First-principles data

r²SCAN+rVV10 run on Ba2BrCuO2 in R-3m, no. 166 finished: phonon free energy at 50 K = 36 meV/atom, phonon free energy at 100 K = 30 meV/atom, phonon free energy at 200 K = 8 meV/atom, phonon free energy at 298 K = -24 meV/atom, phonon free energy at 600 K = -164 meV/atom, phonon free energy at 1000 K = -408 meV/atom
r²SCAN+U run on FeIrO6Sr in P312, no. 149 finished: phonon free energy at 50 K = 64 meV/atom, phonon free energy at 100 K = 62 meV/atom, phonon free energy at 200 K = 52 meV/atom, phonon free energy at 298 K = 33 meV/atom, phonon free energy at 600 K = -58 meV/atom, phonon free energy at 1000 K = -235 meV/atom
r²SCAN+rVV10 run on Rb3S4Ta in Pnma, no. 62 finished: phonon free energy at 50 K = 27 meV/atom, phonon free energy at 100 K = 20 meV/atom, phonon free energy at 200 K = -6 meV/atom, phonon free energy at 298 K = -44 meV/atom, phonon free energy at 600 K = -201 meV/atom, phonon free energy at 1000 K = -468 meV/atom
r²SCAN+rVV10 run on As2Se3 in C2/m, no. 12 finished: phonon free energy at 50 K = 24 meV/atom, phonon free energy at 100 K = 18 meV/atom, phonon free energy at 200 K = -6 meV/atom, phonon free energy at 298 K = -42 meV/atom, phonon free energy at 600 K = -196 meV/atom, phonon free energy at 1000 K = -460 meV/atom
DFT-r2SCAN run on CuGeInS4 in I-4, no. 82 finished: phonon free energy at 50 K = 39 meV/atom, phonon free energy at 100 K = 35 meV/atom, phonon free energy at 200 K = 17 meV/atom, phonon free energy at 298 K = -10 meV/atom, phonon free energy at 600 K = -135 meV/atom, phonon free energy at 1000 K = -359 meV/atom
r²SCAN+rVV10 run on C8H10N4O2 in P2_1/c, no. 14 finished: phonon free energy at 50 K = 215 meV/atom, phonon free energy at 100 K = 214 meV/atom, phonon free energy at 200 K = 210 meV/atom, phonon free energy at 298 K = 202 meV/atom, phonon free energy at 600 K = 160 meV/atom, phonon free energy at 1000 K = 67 meV/atom
DFT-r2SCAN run on H9KNaRe in Pnma, no. 62 finished: phonon free energy at 50 K = 168 meV/atom, phonon free energy at 100 K = 167 meV/atom, phonon free energy at 200 K = 159 meV/atom, phonon free energy at 298 K = 147 meV/atom, phonon free energy at 600 K = 88 meV/atom, phonon free energy at 1000 K = -30 meV/atom
DFT-r2SCAN run on Cu3MoS4 in P-43m, no. 215 finished: phonon free energy at 50 K = 37 meV/atom, phonon free energy at 100 K = 33 meV/atom, phonon free energy at 200 K = 15 meV/atom, phonon free energy at 298 K = -13 meV/atom, phonon free energy at 600 K = -141 meV/atom, phonon free energy at 1000 K = -370 meV/atom
DFT-r2SCAN run on AuBa2O6Y in Fm-3m, no. 225 finished: phonon free energy at 50 K = 54 meV/atom, phonon free energy at 100 K = 52 meV/atom, phonon free energy at 200 K = 38 meV/atom, phonon free energy at 298 K = 17 meV/atom, phonon free energy at 600 K = -89 meV/atom, phonon free energy at 1000 K = -285 meV/atom
DFT-r2SCAN run on B3Ru7 in P6_3mc, no. 186 finished: phonon free energy at 50 K = 51 meV/atom, phonon free energy at 100 K = 48 meV/atom, phonon free energy at 200 K = 36 meV/atom, phonon free energy at 298 K = 15 meV/atom, phonon free energy at 600 K = -90 meV/atom, phonon free energy at 1000 K = -287 meV/atom
r²SCAN+U run on MnO6Se2 in P2_1/c, no. 14 finished: phonon free energy at 50 K = 74 meV/atom, phonon free energy at 100 K = 73 meV/atom, phonon free energy at 200 K = 64 meV/atom, phonon free energy at 298 K = 49 meV/atom, phonon free energy at 600 K = -32 meV/atom, phonon free energy at 1000 K = -194 meV/atom
r²SCAN+rVV10 run on Cl4KTl in I4_1/a, no. 88 finished: phonon free energy at 50 K = 23 meV/atom, phonon free energy at 100 K = 15 meV/atom, phonon free energy at 200 K = -13 meV/atom, phonon free energy at 298 K = -53 meV/atom, phonon free energy at 600 K = -217 meV/atom, phonon free energy at 1000 K = -495 meV/atom
DFT-r2SCAN run on InAlRuO6 in P-31c finished: phonon free energy at 50 K = 74 meV/atom, phonon free energy at 100 K = 73 meV/atom, phonon free energy at 200 K = 66 meV/atom, phonon free energy at 298 K = 52 meV/atom, phonon free energy at 600 K = -23 meV/atom, phonon free energy at 1000 K = -179 meV/atom
r²SCAN+U+rVV10 run on SnMoO2 in P2/c finished: phonon free energy at 50 K = 53 meV/atom, phonon free energy at 100 K = 50 meV/atom, phonon free energy at 200 K = 36 meV/atom, phonon free energy at 298 K = 14 meV/atom, phonon free energy at 600 K = -91 meV/atom, phonon free energy at 1000 K = -289 meV/atom
DFT-r2SCAN run on Fe2MgO6S2Sr4 in P-4m2, no. 115 finished: phonon free energy at 50 K = 49 meV/atom, phonon free energy at 100 K = 47 meV/atom, phonon free energy at 200 K = 35 meV/atom, phonon free energy at 298 K = 14 meV/atom, phonon free energy at 600 K = -91 meV/atom, phonon free energy at 1000 K = -287 meV/atom
r²SCAN+rVV10 run on Ba4SrTe5 in R-3m finished: phonon free energy at 50 K = 14 meV/atom, phonon free energy at 100 K = 5 meV/atom, phonon free energy at 200 K = -27 meV/atom, phonon free energy at 298 K = -72 meV/atom, phonon free energy at 600 K = -255 meV/atom, phonon free energy at 1000 K = -557 meV/atom
DFT-r2SCAN run on CSY2 in R-3m, no. 166 finished: phonon free energy at 50 K = 46 meV/atom, phonon free energy at 100 K = 44 meV/atom, phonon free energy at 200 K = 31 meV/atom, phonon free energy at 298 K = 10 meV/atom, phonon free energy at 600 K = -97 meV/atom, phonon free energy at 1000 K = -296 meV/atom
DFT-r2SCAN run on La3O8PbV in Cmcm, no. 63 finished: phonon free energy at 50 K = 56 meV/atom, phonon free energy at 100 K = 53 meV/atom, phonon free energy at 200 K = 40 meV/atom, phonon free energy at 298 K = 18 meV/atom, phonon free energy at 600 K = -86 meV/atom, phonon free energy at 1000 K = -281 meV/atom
r²SCAN+U+rVV10 run on ClFeO in Pmmn, no. 59 finished: phonon free energy at 50 K = 53 meV/atom, phonon free energy at 100 K = 51 meV/atom, phonon free energy at 200 K = 39 meV/atom, phonon free energy at 298 K = 19 meV/atom, phonon free energy at 600 K = -82 meV/atom, phonon free energy at 1000 K = -274 meV/atom
r²SCAN+rVV10 run on ErP2Se6Tl in P2_1, no. 4 finished: phonon free energy at 50 K = 31 meV/atom, phonon free energy at 100 K = 25 meV/atom, phonon free energy at 200 K = 0.0 meV/atom, phonon free energy at 298 K = -35 meV/atom, phonon free energy at 600 K = -183 meV/atom, phonon free energy at 1000 K = -440 meV/atom
DFT-r2SCAN run on zinc blende CoN finished: phonon free energy at 50 K = 68 meV/atom, phonon free energy at 100 K = 66 meV/atom, phonon free energy at 200 K = 57 meV/atom, phonon free energy at 298 K = 40 meV/atom, phonon free energy at 600 K = -46 meV/atom, phonon free energy at 1000 K = -215 meV/atom
DFT-r2SCAN run on AsGaO4 in C222_1, no. 20 finished: phonon free energy at 50 K = 78 meV/atom, phonon free energy at 100 K = 75 meV/atom, phonon free energy at 200 K = 65 meV/atom, phonon free energy at 298 K = 48 meV/atom, phonon free energy at 600 K = -39 meV/atom, phonon free energy at 1000 K = -207 meV/atom
r²SCAN+U run on MgMn3NiO8 in R-3m, no. 166 finished: phonon free energy at 50 K = 78 meV/atom, phonon free energy at 100 K = 78 meV/atom, phonon free energy at 200 K = 73 meV/atom, phonon free energy at 298 K = 61 meV/atom, phonon free energy at 600 K = -7 meV/atom, phonon free energy at 1000 K = -151 meV/atom
DFT-r2SCAN run on Ca2HfO4 in Pbca, no. 61 finished: phonon free energy at 50 K = 59 meV/atom, phonon free energy at 100 K = 57 meV/atom, phonon free energy at 200 K = 47 meV/atom, phonon free energy at 298 K = 29 meV/atom, phonon free energy at 600 K = -63 meV/atom, phonon free energy at 1000 K = -242 meV/atom